DFT (r2SCAN) predicts that Sc5TeSe5 (C2/m) has a net spin moment of 0.0 μB per atom. r²SCAN+rVV10 predicts that a Sn3SbSe6(10-2) slab (P2_1/m, no. 11) has an ionization energy of 4.9 eV. hybrid DFT (HSE06) gives KGdPdO3 (C2/m, no. 12) a calculated VBM–CBM gap of 3.0 eV. an optimally tuned hybrid (PBE-based) gives AgBiP2Se6 (R-3, no. 148) a tuned fraction of short-range exact exchange of 28.3 % and a second central moment of the Wannier function used in the tuning procedure of 2.49 Å². r²SCAN+rVV10 gives ordered Mg0.75Cd0.25 (Pm-3m, no. 221) a net spin moment of 0.0 μB per atom. DFT (r2SCAN) predicts that the (0001) surface of TiTa4S10 (R3m) (remark: on the second side of (0001), next to S) has an energy barrier for dissociating gaseous H2O on the surface (r²SCAN) of 2.47 eV, a r2SCAN final-state (FS) energy of H2O split into neighbouring adsorbates of 1.94 eV and a TS energy for H2O bond scission calculated with the r2SCAN meta-GGA of 2.468 eV. DFT (PBEsol) gives MgGa2SiN4 (I-42m, no. 121) a shear modulus of 102 GPa and a modulus of elasticity of 260 GPa. r²SCANh predicts that Mg7Hg8NiO16 (C2/m, no. 12) (remark: the magnetic order is undecided) has a maximum magnetic moment on an individual atom of 1.70 μB, a μ_0M_s of 0.06 T and an energy advantage of parallel spin alignment over the best alternative arrangement of 0.0 meV per magnetic atom. r²SCAN+D4 gives PtV2S7 (C2/m) a formation energy from the elements of -0.7 eV/atom. r²SCAN0 predicts that Sr23Ca8YO32 (P4/mmm, no. 123) has an average volume per atom of 16 Å^3/atom. DFT (r2SCAN) predicts that the (101) surface of Ba2CoGe2O7 (P-421m) has a surface energy per unit area of 0.8 J m-2. a search for surface states (r²SCAN) predicts that Mg2ZnO3 (P-3m1, no. 164) has a calculated extent of unoccupied surface states into the band gap of 0.47 eV, a calculated energy by which filled surface states extend into the bandgap of 0.08 eV and a calculated portion of the bandgap spanned by surface states of 0.54 eV. DFT (r2SCAN) gives Hf9Mo4S (P6_3/mmc, no. 194) a volumetric mass density of 12.15 g/cm³, a decomposition energy (negative if stable) of 8 meV/atom, a cohesive energy of 6.22 eV/atom and a density of states at the Fermi level of 0.69 per eV per atom. r²SCAN+U gives hexagonal indium manganite (P6_3cm, no. 185) a formation energy from the elements of -2.0 eV/atom. hybrid DFT (HSE06) gives SrLa2O4 (Pnma, no. 62) a calculated Eg (direct) of 4.75 eV. r²SCAN+rVV10 gives Mg2HgF6 (P-31m, no. 162) a particle elongation (Gibbs–Wulff construction) of 1, a flatness of the minimum-surface-energy crystal shape of 1.144, an area fraction of the dominant facet family in the Wulff shape of 84 %, an average surface energy of the equilibrium crystal shape of 0.70 J m-2, a formation energy of a 5 nm nanoparticle of -3.041 eV/atom and a sphericity of the equilibrium crystal shape of 0.92. DFT (r2SCAN) predicts that V6GaBi (Pm-3, no. 200) has a B0 of 116 GPa. DFT (r2SCAN) predicts that SrLaMgRuO6 (Pc, no. 7) has a calculated Eg (direct) of 1.47 eV. DFT (r2SCAN) gives Cu2InAlTe4 (I-4) a net spin moment of 0.0 μB per atom. DFT (r2SCAN) gives a Zr3WN6(111) slab (Ia-3, no. 206) a surface energy per unit area of 1.2 J m-2. hybrid DFT (HSE06) predicts that La3Mo4O16F (P-1, no. 2) has a net spin moment of 0.0 μB per atom. DFT (r2SCAN) gives Fe4RhAl2 (R-3m, no. 166) a B0 of 155 GPa. DFT (r2SCAN) gives the (213) surface of Pd3Hg (I4/mmm) a surface energy per unit area of 1.4 J m-2. DFT (r2SCAN) gives a Ga2GeTe(102) slab (I-42d, no. 122) a surface energy per unit area of 0.6 J m-2. r²SCAN+rVV10 gives Nb5Ge3 (I4/mcm) a net spin moment of 0.0 μB per atom. r²SCAN+rVV10 predicts that Tb2SnSe4 (P2/m, no. 10) has a formation energy from the elements of -1.6 eV/atom. DFT (r2SCAN) predicts that a scandium pyrogermanate(001) slab (P2_1/c, no. 14) has an ionization energy of 8.2 eV. r²SCAN+rVV10 gives Mg2In6Sn (C2/m) a volumetric mass density of 6.49 g/cm³, a cohesive energy of 2.59 eV/atom and a density of states at the Fermi level of 0.40 per eV per atom. r²SCAN+rVV10 predicts that the (22-1) surface of MnGa15Bi8P8 (C2) has a surface energy per unit area of 0.7 J m-2. As measured, TiSi2 (Fddd) has a work function of 4 eV. DFT (r2SCAN) predicts that a C54 titanium disilicide(111) slab (Fddd, no. 70) has an electron work function of 4.5 eV. HSE06 with spin-orbit coupling where it matters, at 300 K predicts that Zn2Al2O5 (R3m, no. 160) has a conduction-band DOS effective mass from HSE06 of 0.35 mₑ. DFT (r2SCAN) predicts that BaPt6B4 (P-3m1) has a formation energy from the elements of -0.5 eV/atom.